Simulation summary

At the PET-OMat-S (machine-learned potential) level, Au2I2PTe3 (Pm, monoclinic) shows a compression modulus of 30 GPa.
At the r²SCAN level, C5Ge3Si4Sn4 (Pm, monoclinic) shows an average DOS within approximately ±0.4 eV of the Fermi level of 0.118 states/eV per atom.
According to r²SCAN, ilmenite KO3Sb (remark: doubtful: it includes the strain energy of another functional's geometry) has a formation energy per atom of -1.77 eV atom⁻¹.
According to WC, AgCuAl2 (P4mm) has an average DOS within approximately ±0.2 eV of the Fermi level of 0.370 states/eV per atom.
At the r²SCAN level, the (100) surface of GeSiO4 (P-421m) (4.4 Å film) shows a calculated band-gap energy of 4.46 eV.
According to GGA-PBE, a neutral aluminum-site vacancy (next to 8 Al, 2 Nb and 2 Ta) in Al6NbTa (P4/mmm, tetragonal) (32 atoms/cell) has a mean radial shift ⟨Δr⟩ of the defect's first neighbours (negative if inward) of -0.055 angstrom and a maximum host-atom displacement Δr_max of 0.122 angstrom.
At the GGA-PBEsol level, the AlO3Y (11-20) surface (R-3c, rhombohedral) (5.3 Å thick film) shows an electron affinity of 2.32 eV.
At the GGA-PBE level, the (001) surface of Fe (Fm-3m) (11.9 Å film) (remark: doubtful) shows an electron work function of 4.93 eV. As measured, Fe (bcc, Im-3m) has a work function of 4.68 eV (single crystal, (001) face).
According to LDA, the (100) surface of AgInS2 (Pna21) (10.5 Å film) has an electron affinity of 5.12 eV.
According to PET-MAD-S 1.6 (machine-learned potential), a neutral rubidium-site vacancy in FN2RbW (P4/mmm, tetragonal) (30-atom simulation cell, with respect to the elemental phases) has a ΔE_f of 3.10 eV.
According to GGA-PBEsol, the (11-20) surface of NaSbTe2 (R-3m) (8.7 Å film) has an electron affinity of 3.74 eV.
At the HSE03 level, Bi substituting for Sn in a sheet of SnSe2 (8.33% Bi) shows an E_vac − E_VBM of 6.33 eV.
According to GGA-PBEsol, CdCs2F6Pb (Fm-3m, cubic) has a lattice parameter a of 9.271 angstrom.
At the GGA-PBEsol level, the CNb (11-20) surface (P6_3/mmc, hexagonal) (6.2 Å thick film) shows a specific surface energy of 3.29 J/m2. As measured, CNb (Fm-3m) has a mean surface energy of 2.35 J/m².
At the GGA-PBE level, the (111) surface of Co3Cu (Pm-3m) (4.1 Å film) shows a calculated band-gap energy of 0.00 eV.
At the GGA-PBEsol level, the Co2FeSi (110) surface (Fm-3m, cubic) (5.9 Å thick film) shows a specific surface energy of 2.25 J/m2.
According to r2SCAN+D3(BJ), titanium replacing aluminum (next to 2 Br, 1 Cl and 1 P) in Al2BrCl2P (P2/m, monoclinic) (substituted fraction x = 1/8) (remark: doubtful) has a calculated maximum bandgap in the neighbourhood of the Fermi energy of 0.761 eV.
At the GGA-PBE level, Ga substituting for Li in LiIn2 (P-3m1) (11.1% Ga) (remark: doubtful: the k-mesh, or the interpolation on it, may be too coarse) shows an average DOS within approximately ±0.4 eV of the Fermi level of 0.421 states/eV per atom.
According to MACE-MPA-0 (machine-learned potential), a neutral Ga-on-In antisite (site 2 of 3) in InGaSb2 (P3m1) (36-atom cell, from the pure elements) has a ΔE_f of -0.11 eV.
According to GGA-PBE, tin replacing bismuth in As2BiGa2In (P3m1, trigonal) (substituted fraction x = 1/4) (remark: doubtful) has an average DOS within approximately ±0.4 eV of the Fermi level of 0.168 states/eV per atom.
At the PBE+D3(BJ) level, a 2D form of HfPt2SSe5 (Cm, monoclinic) (2-layer stack) (remark: doubtful: the cells may differ in a second way, such as a distortion that only some of them made, so their differences needn't come from the stated change) shows an E_vac − E_VBM of 5.27 eV.
At the GGA-PBEsol level, a neutral Te-on-Sn antisite (6-fold site) in Sn2Ge3Se3Te2 (Cm) (30-atom cell) shows a mean radial shift ⟨Δr⟩ of the defect's first neighbours (negative if inward) of 0.079 angstrom and a maximum host-atom displacement Δr_max of 0.254 angstrom.
At the GGA-PBE level, Ag2Bi2Cs3K (Pm, monoclinic) shows a m_e* of 0.18 m₀.
At the GGA-PBE level, the (10-10) surface of Hf2S (P63/mmc) (8.8 Å film) shows an average DOS within approximately ±0.2 eV of the Fermi level of 0.901 states/eV per atom.
According to PBE+D3(BJ), a 2D form of Se4TiZr (P2/m, monoclinic) (4-layer stack) has a cleaving energy of 0.55 J/m2.
At the GGA-PBEsol level, Sc substituting for Ti in TiAl3 (C2/m) (1 in 6) shows a substitution energy E_sub of 0.28 eV.
At the GGA-PBE level, the AlCNb2 MAX phase (10-10) surface (P6_3/mmc, hexagonal) (10.8 Å thick film) shows a specific surface energy of 2.81 J/m2.
At the HSE06@PBE level, a 2D form of AsBrSn2 (Pmn2_1, orthorhombic) (2-layer stack) shows a calculated direct band gap of 1.242 eV.
At the HSE06 level, the GaO4P (100) surface (I-4, tetragonal) (7.4 Å thick film) shows an E_vac − E_VBM of 9.82 eV.
According to revPBE, a (001) film of MnB (about 8 Å thick) has a net spin moment of 0.83 Bohr magnetons per atom.
According to GGA-PBEsol, a neutral oxygen-site vacancy (site 7 of 7) in La2O9SiTi2 (C2/m, monoclinic) (28 atoms/cell) has a maximum host-atom displacement Δr_max of 0.108 angstrom.
According to GGA-PBE, the BaCa2F6 (010) surface (Immm, orthorhombic) (11.7 Å thick film) has an E_vac − E_VBM of 7.08 eV.